{"formula": "NaBaAgSnSe4", "sg": "I-4", "case": "(100) surface, 3.7 Å film", "xc": "DFT-r2SCAN", "electron affinity (EA) [eV]": 3.77}
{"formula": "Cs2PtF4Cl2", "sg": "I4/mmm", "case": "(100) surface, 13.9 Å film", "xc": "HSE12", "electron affinity (EA) [eV]": 4.01}
{"formula": "KTlCl₄(001) surface", "sg": "I4₁/a", "case": "11.3-Å-thick slab", "xc": "HSE12s", "electron affinity (EA) [eV]": 4.67}
{"formula": "ordered GeSe₀.₅Te₀.₅", "sg": "Pmc2₁", "case": "2D sheet, 1L", "xc": "rev-vdW-DF2", "electron affinity (EA) [eV]": 3.68}
{"formula": "Na₃VBr₆(100) surface", "sg": "C2", "case": "6.7-Å-thick slab", "xc": "DFT-r2SCAN", "remark": "doubtful: the cells may differ in a second way, such as a distortion that only some of them made, so their differences needn't come from the stated change", "electron affinity (EA) [eV]": 5.10}
{"formula": "SrCoRuGe₂(100) surface", "sg": "I4̄m2", "case": "8.2-Å-thick slab", "xc": "DFT-PBEsol", "electron affinity (EA) [eV]": 4.01}
{"formula": "barium calcium tungstate (Ba₂CaWO₆)", "sg": "C2/m", "case": "(010) face, 11.8-Å-thick slab", "xc": "DFT-r2SCAN", "electron affinity (EA) [eV]": 2.13}
{"formula": "SrGeSe₃(001) surface", "sg": "C2/m", "case": "9.4-Å-thick slab", "xc": "DFT-PBEsol", "electron affinity (EA) [eV]": 3.56}
{"formula": "ordered GaP₀.₆Sb₀.₄(100) surface", "sg": "Imm2", "case": "8.1-Å-thick slab", "xc": "r²SCAN+D3(BJ)", "electron affinity (EA) [eV]": 3.98}
{"formula": "SrMnZrN3", "case": "(110) film, about 9 Å thick (on the ordered crystal's own axes), with Ca for the outermost Sr", "xc": "DFT-PBEsol", "electron affinity (EA) [eV]": 3.19}
{"formula": "HfSn2S4Se2", "sg": "C2/m", "case": "sheet, 2 layers", "xc": "optB86b-vdW", "electron affinity (EA) [eV]": 5.69}
{"formula": "ScAgP₂Se₆", "case": "2D sheet", "xc": "DFT (LDA)", "electron affinity (EA) [eV]": 4.27}
{"formula": "CsNaPH(112̄0) surface", "sg": "P3m1", "case": "15.2-Å-thick slab", "xc": "HISS", "electron affinity (EA) [eV]": 1.62}
{"formula": "Sc₂Bi₂Sb₂Te₉", "case": "neutral antimony on the scandium site (site 1 of 2) in a sheet, periodic cell with 30 atoms", "xc": "DFT (LDA)", "remark": "doubtful", "electron affinity (EA) [eV]": 4.53}
{"formula": "hexagonal GOS(112̄0) surface", "case": "5.7-Å-thick slab", "xc": "HSE03", "electron affinity (EA) [eV]": 1.85}
{"formula": "Sr₂CdO₃(101̄0) surface", "sg": "P3̄m1", "case": "15.4-Å-thick slab", "xc": "r²SCAN+rVV10", "remark": "doubtful: the cells may differ in a second way, such as a distortion that only some of them made, so their differences needn't come from the stated change", "electron affinity (EA) [eV]": 1.97}
{"formula": "ZrP₂O₆F₂", "case": "2D sheet", "xc": "r²SCAN+SOC", "electron affinity (EA) [eV]": 3.37}
{"formula": "Sr₂ScBiO₆(112̄0) surface", "sg": "R3̄", "case": "5.8-Å-thick slab", "xc": "HSEsol", "electron affinity (EA) [eV]": 3.42}
{"formula": "K2NiF4-type distrontium ruthenate(100) surface", "case": "9.6-Å-thick slab", "xc": "HISS+SOC", "remark": "doubtful", "electron affinity (EA) [eV]": 3.60}
{"formula": "Ga₂Al₂NP₃(112̄0) surface", "sg": "P3m1", "case": "5.5-Å-thick slab", "xc": "HSE12", "electron affinity (EA) [eV]": 3.91}
{"formula": "Ca2CdAsSb", "sg": "Cmc21", "case": "(100) surface, 6.6 Å film", "xc": "HSEsol", "electron affinity (EA) [eV]": 3.65}
{"formula": "RbSnCl₂I(110) surface", "sg": "P1̄", "case": "13.8-Å-thick slab", "xc": "HLE16", "electron affinity (EA) [eV]": 4.07}
{"formula": "Sn2Se3Te", "sg": "Pmn21", "case": "sheet, 1 layer", "xc": "BEEF-vdW", "remark": "doubtful", "electron affinity (EA) [eV]": 5.50}
{"formula": "CsKCd₂Sb₂(112̄0) surface", "sg": "P3̄m1", "case": "7.2-Å-thick slab", "xc": "DFT-PBEsol", "electron affinity (EA) [eV]": 3.28}
{"formula": "Bi₂Sb₂S₃Te₃", "case": "neutral tellurium vacancy (6-fold site) in a sheet, periodic cell with 20 atoms", "xc": "DFT-r2SCAN", "electron affinity (EA) [eV]": 4.64}
{"formula": "InAl₃P₂Sb₂(112̄0) surface", "sg": "P3m1", "case": "8.3-Å-thick slab", "xc": "HISS+SOC", "electron affinity (EA) [eV]": 3.64}
{"formula": "Sr₂CN₂F₂(112̄0) surface", "sg": "P3̄m1", "case": "10.0-Å-thick slab", "xc": "DFT-HSE06", "electron affinity (EA) [eV]": 0.92}
{"formula": "plutonium triiodide (PuI₃)", "sg": "Cmcm", "case": "2D sheet, 2-layer slab", "xc": "MVS", "electron affinity (EA) [eV]": 4.45}
{"formula": "Rb2TeCl2Br4", "sg": "I4/m", "case": "(101) surface, 6.1 Å film", "xc": "DFT-HSE06", "electron affinity (EA) [eV]": 3.41}
{"formula": "KCaClBr₂(100) surface", "sg": "Cmcm", "case": "8.4-Å-thick slab", "xc": "HISS+SOC", "electron affinity (EA) [eV]": 2.01}
{"formula": "HfSnS₄", "sg": "P2₁/m", "case": "2D sheet, 1L", "xc": "r²SCAN+D3(BJ)", "electron affinity (EA) [eV]": 5.19}
{"formula": "nickel diselenide (NiSe₂)", "sg": "P3̄m1", "case": "2D sheet, 1L", "xc": "rVV10", "electron affinity (EA) [eV]": 5.05}